1. chalcopyrite magnesium silicon arsenide [I-42d, No. 122]: PBE (remark: without LO-TO splitting) maximum zone-center phonon frequency (no LO-TO splitting) 377 1/cm
2. ZrSi4C3Ge2 [P3m1, No. 156]: LDA (remark: doubtful: it includes the strain energy of another functional's geometry) enthalpy of formation 0.08 eV per atom